{"compound": "HfSiO4", "space_group": "I4_1/amd", "method": "PBE", "hole effective mass (harmonic mean over directions) [m₀]": 2.426}
{"compound": "CaAgTeF", "space_group": "P4/nmm", "method": "r2SCAN", "remark": "doubtful", "hole effective mass (harmonic mean over directions) [m₀]": 0.497}
{"compound": "löllingite (FeAs2)", "method": "PBEsol", "remark": "doubtful: the gap is so narrow that the bands may be inverted", "hole effective mass (harmonic mean over directions) [m₀]": 0.615}
{"compound": "PtS", "space_group": "P42/mmc", "system": "-0.75% uniaxial strain along [001]", "method": "revTPSS", "remark": "doubtful", "hole effective mass (harmonic mean over directions) [m₀]": 0.364}
{"compound": "zinc-blende InP", "space_group": "F-43m", "system": "P = 4 GPa", "measured": "InP (F-43m) at ambient pressure: hole mass 0.64 m_e (density-of-states)", "method": "PBEsol+D3(BJ)", "hole effective mass (harmonic mean over directions) [m₀]": 0.162}
{"compound": "Ruddlesden-Popper Sr2TiO4", "space_group": "I4/mmm", "method": "PBEsol", "hole effective mass (harmonic mean over directions) [m₀]": 1.435}
{"compound": "zinc-blende CdTe", "space_group": "F-43m", "system": "at 3 GPa", "measured": "CdTe (F-43m) at ambient pressure: hole mass 0.72 m_e, shear modulus 14.2 GPa, C11 53.5 GPa (300 K); CdTe (cubic, F-43m) at ambient pressure: C12 36.5 GPa (single crystal, 300 K, ultrasonic or resonance frequency); CdTe (zincblende, F-43m) at ambient pressure: Young's modulus 37 GPa", "method": "PBEsol", "hole effective mass (harmonic mean over directions) [m₀]": 0.155, "shear modulus (VRH average) [GPa]": 12.64, "E_VRH [GPa]": 35.25, "C11 [GPa]": 65.12, "C12 [GPa]": 50.62}
{"compound": "rock-salt CaTe", "space_group": "Fm-3m", "method": "LDA", "hole effective mass (harmonic mean over directions) [m₀]": 0.289}
{"compound": "Ag2AlInTe4", "space_group": "I-4", "method": "optB88-vdW", "hole effective mass (harmonic mean over directions) [m₀]": 0.166, "energy of mixing ΔE_mix (reference states: AgInTe2 and AgAlTe2, both in space group I-42d) [meV atom⁻¹]": 0.090}
{"compound": "cubic GaP", "system": "P = 0.5 GPa", "measured": "GaP (F-43m) at ambient pressure: hole mass 0.5 m_e (mean value)", "method": "PBE+D3", "remark": "doubtful", "hole effective mass (harmonic mean over directions) [m₀]": 0.209}
{"compound": "c-BN", "system": "+2% biaxial strain parallel to (111), zero out-of-plane strain", "method": "PBEsol", "hole effective mass (harmonic mean over directions) [m₀]": 0.560, "E_strain [meV atom⁻¹]": 14.79, "avg. in-plane stress (+ = tension) [GPa]": 19.53}
{"compound": "alpha-B", "space_group": "R-3m", "measured": "B (β-rhombohedral, R-3m): hole mass 1.8 m_e", "method": "PW91", "hole effective mass (harmonic mean over directions) [m₀]": 0.284}
{"compound": "ordered AlAs0.5Sb0.5", "space_group": "P-4m2", "method": "rSCAN", "hole effective mass (harmonic mean over directions) [m₀]": 0.218}
{"compound": "AlBPSb", "space_group": "P3m1", "method": "LAK", "hole effective mass (harmonic mean over directions) [m₀]": 0.267}
{"compound": "normal spinel MgAl2O4", "method": "PBEsol", "hole effective mass (harmonic mean over directions) [m₀]": 2.663}
{"compound": "rorisite (CaFCl)", "space_group": "P4/nmm", "system": "+1.5% biaxial strain in the (001) plane", "method": "r2SCAN", "remark": "doubtful", "hole effective mass (harmonic mean over directions) [m₀]": 1.712}
{"compound": "rock-salt CaS", "system": "-1% uniaxial deformation along [001]", "method": "r2SCAN+rVV10", "hole effective mass (harmonic mean over directions) [m₀]": 0.512, "E_strain [meV atom⁻¹]": 0.947, "uniaxial stress (tension positive) [GPa]": -1.460}
{"compound": "YGaN2", "space_group": "P-4m2", "system": "(001) plane strained biaxially by -2%", "method": "PBEsol", "hole effective mass (harmonic mean over directions) [m₀]": 1.319, "shear modulus (VRH average) [GPa]": 26.12, "E_VRH [GPa]": 73.96, "C11 [GPa]": 245.6, "C12 [GPa]": 63.65}
{"compound": "Sr2ZnN2", "space_group": "I4/mmm", "method": "PBEsol", "remark": "doubtful", "hole effective mass (harmonic mean over directions) [m₀]": 0.741}
{"compound": "SnSi3", "space_group": "P-4m2", "system": "+1.5% biaxial strain in the (001) plane", "method": "PBEsol", "remark": "doubtful: the gap is so narrow that the bands may be inverted", "hole effective mass (harmonic mean over directions) [m₀]": 0.158}
{"compound": "zinc-blende GaAs", "system": "(111) plane strained biaxially by -1.5%", "measured": "unstrained GaAs (F-43m): hole mass 0.45 m_e (300 K), shear modulus 46.6 GPa, Young's modulus 117 GPa", "method": "PBEsol", "hole effective mass (harmonic mean over directions) [m₀]": 0.081, "shear modulus (VRH average) [GPa]": 43.84, "E_VRH [GPa]": 110.7, "E_strain [meV atom⁻¹]": 5.838, "avg. in-plane stress (+ = tension) [GPa]": -2.586}
{"compound": "rutile SnO2", "space_group": "P42/mnm", "method": "PBE", "hole effective mass (harmonic mean over directions) [m₀]": 1.410}
{"compound": "BInN2", "space_group": "I-42d", "method": "rev-vdW-DF2", "remark": "doubtful", "hole effective mass (harmonic mean over directions) [m₀]": 0.893}
{"compound": "ordered Ge0.5Si0.5C", "space_group": "P-6m2", "system": "-2% uniaxial deformation along [1-100]", "method": "PBE+D3(BJ)", "remark": "doubtful", "hole effective mass (harmonic mean over directions) [m₀]": 0.534}